Simulation summary

MnGe₂ (#140), (101) surface plane, 13.2 Å thin film
functional: r²SCAN
net magnetic moment μ: 0.90 μ_B/atom

YHfPt₆ (#123), neutral V_{Y}, 32 atoms/cell
functional: GGA-PBEsol
average DOS within approximately ±0.4 eV of the Fermi level: 0.630 states/eV per atom

AlB₄N₄As (#119), neutral V_{As}, 50-atom cell, μ_i = μ_i(pure element)
functional: GGA-PBEsol
formation enthalpy: -3.49 eV

Ba3CaRu2O9 (P63/mmc)
functional: r²SCAN+rVV10
remark: not the ground state
theoretical largest eigenvalue gap in the neighborhood of the Fermi level: 0.749 eV
theoretical energy gap between occupied and unoccupied states: 0.749 eV

Mn₂PtNi₉ (#164), (0001) surface plane, 18.4 Å thin film
functional: GGA-PBEsol
theoretical E_gap: 0.00 eV

CdSe, (101̄0)-oriented film, t ≈ 11 Å, outermost Se atoms replaced with Te
functional: GGA-PBEsol
E_vac − E_CBM: 4.35 eV

In₅AlP₃Sb₃ (#8), neutral V_{P} (site 2 of 3), 36-atom cell, μ_i = μ_i(pure element)
functional: GGA-PBEsol
remark: doubtful
formation enthalpy: 1.76 eV

Ag₄Zn (#12), Cu_{Ag} (next to 8 Ag and 4 Zn), substitution level 1/28
functional: PET-MAD-S 1.6 (machine-learned potential)
ΔE_sub: 0.24 eV

fcc Ni, Zr_{Ni}, substitution level 1/27
functional: r²SCAN
remark: doubtful
ΔE_sub: -0.53 eV

SnGe₅Si₂ (#82)
functional: SevenNet-0 (machine-learned potential)
volume per atom: 24.0 Å³/atom

PdAg₂F₆ (#162)
functional: HSE
theoretical largest eigenvalue gap in the neighborhood of the Fermi level: 2.187 eV
theoretical energy gap between occupied and unoccupied states: 2.187 eV

Ta3Nb3In2 (I4mm)
functional: HSE
volume per atom: 18.7 Å³/atom